O_i in amorphous In2O3 (site whose q = 0 relaxed structure is a peroxide, In–O distances 2.16 and 2.22 Å to one O and 2.11, 2.33 and 2.53 Å to its partner) was studied in HSE06 (relaxed in HSE06) (remark: a learned potential made the glass; not checked against measurements, and a related check on crystals missed; one site in one model), where its (0/1−) acceptor level below the conduction band equals 0.40 eV, its (1−/2−) double acceptor level below the conduction band equals 1.01 eV, its (0/2−) transition level above the valence band equals 1.37 eV, its (0/1−) acceptor level above the valence band equals 1.67 eV and its (1−/2−) double acceptor level above the valence band equals 1.07 eV.
Within r2SCAN+rVV10, Pb atom occupying the N lattice site of a freestanding h-BN single layer (remark: the conduction band edge is a weakly bound state; such values missed their lab check) is found to have a (2+/1+) double donor level below the conduction band of 6.90 eV, a (1+/0) donor level below the conduction band of 4.15 eV and a (0/1−) acceptor level below the conduction band of 1.73 eV.
Within HISS, one N atom replacing one O atom in amorphous Ga-Zn oxide (Ga:Zn atomic ratio 5:1) (site average) (remark: a learned potential made the glass; not checked against measurements, and a related check on crystals missed; a single hole may be bound too weakly) is found to have a (1+/0) donor level below the conduction band of 2.19 eV, a (0/1−) acceptor level below the conduction band of 1.86 eV, a (1+/0) donor level above the valence band of 2.21 eV and a (0/1−) acceptor level above the valence band of 2.55 eV.
H interstitial in amorphous In-La-O (In:La = 5:1) (site average) was studied in r2SCAN (remark: a learned potential made the glass; not checked against measurements; the RPA puts such levels lower in energy; some of its traps are shallow in r2SCAN, and may ionise in a larger cell), where its (1+/1−) transition level below the conduction band equals -0.78 eV and its depth of the ε(+1/-1) transition level below the CBM, after any downhill hop at each charge equals -0.79 eV.
Within r2SCAN, an O vacancy holding one H in amorphous In-Si-Zn oxide (In:Si:Zn = 3:1:2) (mean over sites) (remark: a learned potential made the glass; not checked against measurements; the RPA puts such levels lower in energy; some of its traps are shallow in r2SCAN, and may ionise in a larger cell; at some sites another trap is over 1 eV lower) is found to have a (1+/1−) transition level below the conduction band of -0.80 eV and a depth of the ε(+1/-1) transition level below the CBM, after any downhill hop at each charge of -0.95 eV.
Within DD-PBE0, the molecular O2 interstitial defect in low-density a-InGaZnO4 (4.75 g/cc) (mean across sites adjacent to voids) (remark: a learned potential made the glass; not checked against measurements, and a related check on crystals missed) is found to have a (0/2−) transition level below the conduction band of 0.83 eV, a (0/1−) acceptor level below the conduction band of 1.11 eV and a (1−/2−) double acceptor level below the conduction band of 0.54 eV.
interstitial O in amorphous Ga-Zn oxide (Ga:Zn = 1:1) (at a site where it rests at charge 0 as a peroxide ion, with O bonded to Ga at 1.92 Å, Ga at 1.93 Å, and O bonded to Zn at 2.04 Å, Zn at 2.13 Å) was studied in HISS (remark: a learned potential made the glass; not checked against measurements, and a related check on crystals missed; a single hole may be bound too weakly; one site in one model; may include the glass's own relaxation; includes a lasting rearrangement of the glass; a lower form of another sort isn't counted), where its (1−/2−) double acceptor level below the conduction band equals 2.57 eV and its (1−/2−) double acceptor level above the valence band equals 1.19 eV.
an O2 molecule at an interstitial site in amorphous InGaZnO with an In:Ga:Zn ratio of 1:1:2 (next to a void, where at charge 0 it settles as molecular O2 in the triplet state, both O atoms lacking bonds to metal cations) was studied in HSE06 (remark: a learned potential made the glass; not checked against measurements, and a related check on crystals missed; one site in one model; includes a lasting rearrangement of the glass), where its (1−/2−) double acceptor level below the conduction band equals 0.50 eV.
O interstitial in amorphous In-Zn-O (In:Zn = 1:2) (at a site where it rests at charge 0 as a peroxide ion, with O bonded to Zn at 1.97 Å, Zn at 2.08 Å, and O bonded to In at 2.13 Å, In at 2.23 Å, Zn at 2.42 Å) was studied in r2SCAN (remark: a learned potential made the glass; not checked against measurements, and a related check on crystals missed; the RPA puts such levels lower in energy; one site in one model; includes a lasting rearrangement of the glass), where its (0/2−) transition level below the conduction band equals 0.43 eV.
Sb on the Ti site in tetragonal perovskite barium metatitanate was studied in DD-RSH-CAM (remark: the perfect host is probably unstable at 0 K; this method missed its lab check), where its (0/1−) acceptor level below the conduction band equals 0.24 eV.